V3W (space group Fm-3m), (110) surface, 6.4 Å film; DFT-HSE06; work function φ 4.99 eV
monoclinic Cu6Pt2Mn (space group C2/m), (0 0 1) facet, 11.1 Å film; HSEsol (remark: not the ground state); work function φ 4.90 eV
hexagonal Au2Nb (space group P6/mmm), (10-10) facet, 8.0 Å film; DFT (LDA); work function φ 5.59 eV
YRhPdZn (space group F-43m), (110) surface, 6.8 Å film; r²SCAN+D3(BJ)-ATM; work function φ 3.58 eV
tetragonal AgLa2Sr (space group P4mm), (1 1 0) facet, 8.0 Å film; v2-sregTM; work function φ 2.80 eV
monoclinic CaP3 (space group C2/m), (1 0 0) facet, 7.9 Å film; DFT-PBEsol; work function φ 4.13 eV
ScHfP2 (space group R-3m), (10-10) surface, 5.3 Å film; DFT-HSE06; work function φ 4.25 eV
HfAu4Ga (space group Cmmm), (100) surface, 9.8 Å film; DFT-HSE06; work function φ 4.93 eV
tetragonal Al2CuNiRu (space group I4mm), (1 1 0) facet, 8.4 Å film; DFT-HSE06; work function φ 4.86 eV
Ni8Nb, film with its surfaces parallel to the (100) planes, about 11 Å thick ({110} on the underlying cubic axes); DFT-r2SCAN (remark: doubtful); work function φ 4.66 eV
Y3Au4Ga2 (space group C2/m), (010) surface, 9.0 Å film; DFT-PBEsol; work function φ 4.08 eV
hexagonal Ni6MgGe6 (space group P6/mmm), (10-11) facet, 3.8 Å film; DFT-HSE06; work function φ 4.63 eV